Within DFT (PBEsol), an interstitial boron atom (B_i) in zinc blende GaAs (in the q = -1 charge state) (remark: from a small supercell, whose images affect the defect strongly) is found to have an on-site IFC of B (softest axis) of 10.6 eV/Å², a middle eigenvalue of the on-site force-constant matrix of B of 14.7 eV/Å² and a maximum principal value of the onsite force-constant tensor Φ_ii of the boron atom of 15.7 eV/Å².